formula & space group & case & functional & remark & ⁶¹Ni isotropic hyperfine coupling constant a$_{iso}$ [MHz] \\
\hline
monoclinic zirconia & - & nickel at the zirconium position (Ni$_{Zr}$), charge +1, spin 1/2, about C1 symmetry, nucleus: Ni with 6 O at 1.84 to 2.05 Å, part of the defect, 1.93 Å from the atom with the most spin & r2SCAN on HSE06 geometries & transition-metal guests' couplings missed their lab check; a lower, rearranged state exists; much of the isotropic part may be the PAW potential's error; the orbital term is left out, and may be large & 17.6 \\
α-Al2O3 & R-3c & Ni on Al's site, charge -1, spin 1, about C3 symmetry, nucleus: Ni with 6 O at 1.98 to 2.07 Å, part of the defect and with the most spin & DD-PBE0 on HSE06 geometries & transition-metal guests' couplings missed their lab check; much of the isotropic part may be the PAW potential's error; the orbital term is left out, and may be large & 76.5 \\
anatase TiO2 & I41/amd & Ni on Ti's site, charge -1, spin 1/2, about D2d symmetry, nucleus: Ni with 6 O at 1.85 to 1.99 Å, part of the defect and with the most spin & r2SCAN on HSE06 geometries & transition-metal guests' couplings missed their lab check; much of the isotropic part may be the PAW potential's error; the orbital term is left out, and may be large & 66.0 \\
wurtzite AlN & P63mc & Ni on Al's site, charge -2, spin 1/2, about Cs symmetry, nucleus: Ni with 4 N at 2.06 to 2.18 Å, part of the defect and with the most spin & DD-PBE0 on HSE06 geometries & transition-metal guests' couplings missed their lab check; much of the isotropic part may be the PAW potential's error; the orbital term is left out, and may be large & 56.3 \\
cubic boron nitride & - & nickel at the boron position (Ni$_{B}$), charge 0, spin 3/2, about Td symmetry, nucleus: Ni with 4 N at 1.79 Å, part of the defect and with the most spin & HSE06 & transition-metal guests' couplings missed their lab check; much of the isotropic part may be the PAW potential's error; the orbital term is left out, and may be large & 53.9 \\